Crystal & System & Method & Remark & Core-level Si 2p3/2 binding-energy shift (relative to Si bonded to 2 H and 2 N in gaseous SiH2(NMe2)2) [eV] \\
\hline
hydroxylated ($\bar{1}$11) surface of monoclinic HfO$_{2}$ with 2.3 terminal and 2.3 bridging OH groups per nm² & Si atom (bonded to 2 H and 2 N, and to O of the surface) of intact adsorbed SiH2(NMe2)2, 0.76 nm⁻² coverage & HSE06 ΔSCF on r²SCAN+rVV10 geometries & not checked against measurements; a bond of the surface opens & -0.10 \\